Computed values

## bare θ-TaN(0001), ending in Ta, Si atom (in C4H12NSi; bonded to N and 2 C, and to 2 Ta of the surface) of reacted SiMe3(NMe2) (split into C4H12NSi (on Ta), CH2 (on Ta) and H (on Ta)), adsorbate coverage of 1.12 per nm²
r2SCAN on r2SCAN+rVV10 geometries results
remark: the surface is metastable, as it has a lower form; other products may be lower
Bader charge of Si (ground state): 1.60 e
Bader charge of Si (with the core hole, counting its charge): 0.90 e
adsorbate's gain of Bader electrons with the core hole (which overstates the charge transfer): 0.90

## zinc-blende GaSb (F-43m), Si on Sb's site next to a vacancy of Sb, charge 0, atom: Si with 4 Ga at 2.39 to 2.45 Å, part of the defect
r2SCAN results
Bader charge of Si (ground state): -0.11 e

## pristine (010) facet of Pnma NiSi (smallest lattice constant b), surface Si atom (bonded to 4 Ni and Si, and to O of the adsorbate; 0.1 Å above the adsorbate-free surface's top heavy atom; one of 2 alike) beside intact adsorbed SO2, adsorbate coverage of 0.89 per nm²
r2SCAN on r2SCAN+rVV10 geometries results
remark: the thin slab distorts; the surface is metastable, as it has a lower form
Bader charge of Si (ground state): 0.97 e
Bader charge of Si (with the core hole, counting its charge): 0.31 e

## Si(100)-(2×1), with one F on each dimer atom, surface Si atom (bonded to F and 3 Si, and to N of the adsorbate; 1.2 Å below the adsorbate-free surface's top heavy atom) beside intact adsorbed ZrCp(NMe2)3, coverage 0.85 per nm²
r2SCAN on r2SCAN+rVV10 geometries results
remark: at best metastable, as a reacted form is lower
Bader charge of Si (ground state): 1.26 e
Bader charge of Si (with the core hole, counting its charge): 0.16 e